DFT results

Q: What does DFT-LDA give for monoclinic CdCu₂SiS₂Te₂ in No. 5?
A: The calculated electronic band gap is 0.45 eV.

Q: What does AM05 give for cubic Co₄ZrMg in No. 216?
A: The calculated electronic band gap is 0.00 eV.

Q: What does HSE06 hybrid DFT give for Mg2Zn5S5Te2 in R3m?
A: The calculated electronic band gap is 1.22 eV.

Task: estimate the GGA-PBEsol result for tetragonal GaAlBa₆O₁₀ in No. 121.
Answer: calculated electronic band gap 0.00 eV

Task: estimate the HSE12s result for orthorhombic AlNi₅ in No. 65 (remark: doubtful: the cell isn't fully relaxed).
Answer: calculated electronic band gap 0.00 eV

Q: What does evGW@r2SCAN give for monoclinic Tl₃TeBr in No. 12?
A: The calculated electronic band gap is 1.24 eV.

Q: What does DD-r2SCANH give for rhombohedral Al₂GaIn₂N₅ in No. 160 (-1% axial strain in the [11̄00] direction)?
A: The calculated electronic band gap is 2.32 eV.

Q: What does HSE06 hybrid DFT give for orthorhombic NiCoTiHf in No. 38 (fixed HfZrCoNi cell)?
A: The calculated electronic band gap is 0.00 eV.

Task: estimate the HSE03 result for trigonal Sn₂SiGe₃ in No. 156.
Answer: calculated electronic band gap 0.00 eV

Task: estimate the GGA-PBEsol result for tetragonal Al₃Cd₅ in No. 123 (fixed Ag₅Al₃ cell).
Answer: calculated electronic band gap 0.00 eV

Q: What does GGA-PBEsol give for rock-salt VC in Fm-3m?
A: The calculated electronic band gap is 0.00 eV.
Measurements on it find a band gap of 0 eV (NaCl type, a metal, no gap).

Task: estimate the r2SCANh result for HfSeS in P2/m.
Answer: calculated electronic band gap 1.40 eV

Q: What does MS-B86bl give for monoclinic PtSnS₂Te₂ in No. 10 (-2.4% axial strain in the [100] direction)?
A: The calculated electronic band gap is 0.18 eV.

Q: What does r2SCAN meta-GGA give for tetragonal Al₂SiTe in No. 122 (applied [001]–[100] shear of +0.75%)?
A: The calculated electronic band gap is 1.28 eV.

Q: What does rVV10 give for monoclinic Mo₂VNb₅ in No. 5 (-1.5% axial strain in the [100] direction)?
A: The calculated electronic band gap is 0.00 eV.

Task: estimate the HISS result for hexagonal Ga₄MgSr in No. 187.
Answer: calculated electronic band gap 0.00 eV

Q: What does PBEsol+DMFT give for tetragonal Co₂LuGe₂ in No. 139?
A: The calculated electronic band gap is 0.00 eV.

Task: estimate the RS-DDH+SOC result for Na2TiTeO6 in R3.
Answer: calculated electronic band gap 5.43 eV

Q: What does AM05 give for tetragonal AlNi₂Mg in No. 123 (uniaxial [110] strain of +2.25%, laterally clamped)?
A: The calculated electronic band gap is 0.00 eV.

Task: estimate the GGA-PBEsol result for cubic CoIrZrMg in No. 216 (biaxially strained by -1.5% in the (110) plane).
Answer: calculated electronic band gap 0.00 eV

Task: estimate the GAM result for rhombohedral ordered MnS₀.₂₅Te₀.₇₅ in No. 160 (fixed Zn₄STe₃ cell).
Answer: calculated electronic band gap 0.00 eV

Q: What does HSE06 hybrid DFT give for trigonal NaGeO₆I in No. 149 (-3% biaxial (0001) strain at constant perpendicular cell length)?
A: The calculated electronic band gap is 5.28 eV.

Q: What does HSE06+D3(BJ) give for rhombohedral Ga₂Tl₂Se₃Te in No. 160?
A: The calculated electronic band gap is 0.48 eV.

Task: estimate the BLYP result for rhombohedral ZnSe (zinc(II) selenide) in No. 160.
Answer: calculated electronic band gap 0.90 eV
Experiment gives ZnSe (phase not stated) a band gap of 2.7 eV (300 K, direct; zincblende and wurtzite not distinguished).

Q: What does PBEsol0 give for monoclinic CdZn₃Be₂Se₂Te₄ in No. 5 (uniaxial [100] strain of +2%, laterally clamped)?
A: The calculated electronic band gap is 2.60 eV.

Q: What does M06 give for triclinic AlScCdSe₃Te in No. 1?
A: The calculated electronic band gap is 2.94 eV.

Q: What does GW (G0W0 from r2SCAN) give for Sc2InGaN4 in P3m1 (-0.8% uniaxial strain along [0001])?
A: The calculated electronic band gap is 2.50 eV.

Task: estimate the HSE06 hybrid DFT result for orthorhombic AlZn₂LiLa in No. 44 (fixed LaPdZn₂Al cell).
Answer: calculated electronic band gap 0.00 eV

Task: estimate the rVV10 result for Sn2Ge2Se3Te in Pm (+4.5% uniaxial strain along [010], other dimensions held).
Answer: calculated electronic band gap 0.64 eV

Q: What does MVS give for RaMg2Se3 in Immm?
A: The calculated electronic band gap is 2.59 eV.

Task: estimate the HSE06 hybrid DFT result for hexagonal CuIn in No. 194 (at a pressure of 10 GPa).
Answer: calculated electronic band gap 0.00 eV

Q: What does DD-r2SCANH give for tetragonal ordered Ba₀.₅Sr₀.₅Te in No. 123?
A: The calculated electronic band gap is 2.85 eV.